amorphous Si57Al23B12Ba8 oxynitride with 48% N was studied in r2SCAN+rVV10 (remark: a learned potential made the glass), where its harmonic lattice specific heat C$_V$ at 500 K equals 0.845 J g⁻¹ K⁻¹ and its harmonic lattice specific heat C$_V$ at 600 K equals 0.901 J g⁻¹ K⁻¹.